First-principles data

According to r2SCAN+rVV10, Na$_2$Sn$_3$Br$_8$ (C2/m) has a ρ$_{calc}$ of 4.19 g/cm3, an energy relative to the most stable decomposition products of 73 meV per atom and an E$_{coh}$ per atom of 2.94 eV atom⁻¹.

At the r2SCAN+rVV10 level, Sc$_3$CNCl$_2$ (P2/m) shows a net magnetic moment μ of 0.00 μB/atom.